Simulation summary

Compound	Functional	Closest Al(ads)–Ti(surf) contact [Å]	Shortest bond from adsorbate Al to surface Al [Å]	Closest Cl(ads)–Al(surf) contact [Å]	Al–C bond distance in the adsorbate [Å]	max. C-H bond length (adsorbate) [Å]	C–C bond length in the adsorbate [Å]
Al(C2H5)Cl adsorbed on Al-terminated γ-TiAl(110)	rev-vdW-DF2	2.66	2.87	2.36	1.99	1.11	1.54